Computed values

According to HSE06 hybrid DFT, Si2GeO6 (Ima2) has a calculated band gap E_g of 6.68 eV.
At the DFT-LDA level, ZnSe (zinc selenide) (P4/nmm) shows a calculated band gap E_g of 1.50 eV. As measured, ZnSe (F-43m) has a band gap of 2.69 eV (direct).
At the HISS level, a (010)-oriented surface of KMnCl3 (potassium manganese chloride) (P21/m) (film 7.8 angstroms in thickness) (remark: not the ground state) shows a calculated band gap E_g of 5.98 eV.
According to HSE12s, the (010) surface of Ag2GeSTe2 (Cmc21) (3.6 Å film) has a calculated band gap E_g of 2.30 eV.
At the r2SCAN+D3(BJ) level, a (110)-oriented Na3BrI2 surface (I4/mmm) (film 15.7 angstroms in thickness) shows a calculated band gap E_g of 4.57 eV.
At the DFT (PBEsol) level, RbSc5Te8 (rubidium scandium telluride) (C2/m) (remark: doubtful: the gap is so narrow that the bands may be crossed or inverted) shows a calculated band gap E_g of 0.12 eV.
At the HSEsol level, Au6Si (gold silicide) (R-3) shows a calculated band gap E_g of 0.00 eV.
According to r2SCAN+SOC, a (001)-oriented surface of Au-Sn-Bi compound Au2SnBi (Pmmn) (film 7.8 angstroms in thickness) has a calculated band gap E_g of 0.00 eV.
According to HISS, a (311)-cut slab of Ir-Sn compound IrSn2 (thickness ~8 Å, Ge replacing the outermost Sn atoms) has a calculated band gap E_g of 0.00 eV.
At the HSE12 level, the (010) surface of Cs2TlAs (Amm2) (5.6 Å film) shows a calculated band gap E_g of 1.00 eV.
At the v2-sregTM level, a (110)-oriented MgAg2TeSe4 surface (Imma) (film 11.1 angstroms in thickness) shows a calculated band gap E_g of 0.00 eV.
At the DFT (PBEsol) level, Ni6SnSe2 (nickel tin selenide) (I4mm) shows a calculated band gap E_g of 0.00 eV.
At the DFT (PBEsol) level, ordered Ga0.5Al0.5P0.5As0.5 (Cm) shows a calculated band gap E_g of 1.16 eV.
At the vdW-DF3-opt1 level, SrCu2Al3 (P6/mmm) shows a calculated band gap E_g of 0.00 eV.
At the rev-vdW-DF2 level, a (100)-oriented surface of La-Rh-Pd compound La2Rh2Pd (P4/mbm) (film 11.0 angstroms in thickness) shows a calculated band gap E_g of 0.00 eV.
At the r2SCAN+rVV10 level, YCoSi (P4/nmm) shows a calculated band gap E_g of 0.00 eV.
According to HSE06 hybrid DFT, the (100) surface of AuAg2In (I4/mmm) (4.1 Å film) has a calculated band gap E_g of 0.00 eV.
At the DFT (PBEsol) level, a (101)-oriented surface of Hf4TaN4 (hafnium tantalum nitride) (I4/m) (film 11.4 angstroms in thickness) shows a calculated band gap E_g of 0.00 eV.
At the r2SCAN+rVV10 level, a two-dimensional structure of Ti2PSe2 (R-3m) (layer number N = 1) shows a calculated band gap E_g of 0.00 eV.
According to HSE06 hybrid DFT, a (001)-oriented KHSeO3 surface (P-1) (film 11.7 angstroms in thickness) has a calculated band gap E_g of 5.74 eV.
At the r2SCAN meta-GGA level, Ba2CuO4 (I4/mmm) shows a calculated band gap E_g of 0.00 eV.
At the HSE06 hybrid DFT level, the Mg-Sc-Cu compound Mg3Sc4Cu (P4/mmm) shows a calculated band gap E_g of 0.00 eV.
According to WC, a (110)-cut slab of Rh-Cu-Al compound RhCu4Al5 (t_film ≈ 9 Å, surface ∥ parent {310}_cubic) has a calculated band gap E_g of 0.00 eV.
According to HSE06 hybrid DFT, WMo3P6As2 (Cm) has a calculated band gap E_g of 0.00 eV.